Calculated properties

mBEEF run on niobium molybdenum arsenide (NbMoAs4) (space group P2/m, monoclinic) (remark: doubtful: it includes the strain energy of another functional's geometry) finished: formation energy per atom = -0.42 eV per atom
PBEsol run on IrO2 (space group P42/mnm), Cd substituting for Ir, 1 in 8 finished: substitution energy = 0.84 eV
LDA run on Mg2Cd3SeTe4 (space group R3m), (11-20) surface, 4.5 Å film finished: EA = 3.46 eV
HSE06 run on Sc2FeSi2 (space group C2/m), (010) surface, 3.9 Å film (remark: doubtful: it includes the strain energy of another functional's geometry) finished: surface energy = 2.17 J/m2
r2SCAN run on intermetallic TaV2Fe3 (space group P4/mmm, tetragonal) finished: formation energy per atom = 0.06 eV per atom
r2SCAN+rVV10 run on tetragonal Pt3Al (space group P4/mbm, tetragonal), Na-for-Pt substitution (site 3 of 3), 8.33% Na finished: density of electronic states g(E) within roughly 0.4 eV on either side of the Fermi level = 0.433 states/eV per atom
r2SCAN+SOC run on intermetallic Ir2PdGa3 (space group P4/mmm, tetragonal), (101) face, 8.4 Å film finished: density of electronic states g(E) within roughly 0.2 eV on either side of the Fermi level = 0.387 states/eV per atom
PBEsol run on tantalum chromium aluminum carbide (TaCrAlC), slab model of the (10-10) surface, about 8 Å thick (on the ordered crystal's own axes), with Ti for the outermost Al (remark: doubtful) finished: magnetization M = 0.14 μ_B/atom
HSE06 run on intermetallic Cu6InGa (space group P-6m2, hexagonal), neutral antisite In on the Cu sublattice (site 2 of 2), 24-atom cell finished: density of electronic states g(E) within roughly 0.4 eV on either side of the Fermi level = 0.240 states/eV per atom
HSE12s run on niobium cobalt silicide (Nb2CoSi2) (space group C2/m, monoclinic) finished: density of electronic states g(E) within roughly 0.2 eV on either side of the Fermi level = 0.291 states/eV per atom
LDA run on titanium cobalt nickel silicide (TiCo2NiSi2) (space group Pmn21, orthorhombic), (100) face, 3.6 Å film (remark: doubtful: the gap is so narrow that the bands may be crossed or inverted) finished: computed electronic band gap = 0.08 eV
r2SCAN+SOC run on Y4PoTe3 (space group Pm-3m) (remark: doubtful: the cell and its end members may not have kept one structure) finished: energy relative to the composition-weighted average of YPo and YTe in their Fm-3m forms = 7.647 meV atom⁻¹